Formula & Space group & Case & Functional & Result \\
\hline
tetragonal CaCu₉Cd₂ & P4/mbm, No. 127 & - & r2SCAN & unit cell dimension a 8.300 Å; c-axis lattice parameter 5.028 Å; D_calc 8.023 g/cc; average nearest-neighbor distance ⟨d_NN⟩ 2.549 Å; closest atom–atom distance 2.441 Å \\
hexagonal Sc₆RuBi₂ & P6̄2m, No. 189 & neutral Ru_Bi defect, 27-atom cell & PBEsol & density of states N(E) averaged over approximately E_F ± 0.4 eV 1.003 states/eV per atom \\
orthorhombic FeIr₃Ag₂Rh₁₀ & Pmm2, No. 25 & close pair & r2SCAN & density of states N(E) averaged over approximately E_F ± 0.4 eV 1.133 states/eV per atom; degree of spin polarisation around E_F -2.87 %; largest local spin magnetic moment μ_spin 3.430 Bohr magnetons; binding energy E_b of the defect pair (negative for attraction) -0.153 eV \\
trigonal Sr₃Al₂SnO₉ & P3̄m1, No. 164 & neutral V_Al defect, 45-atom cell, from the pure elements & r2SCAN & defect formation energy 14.28 eV \\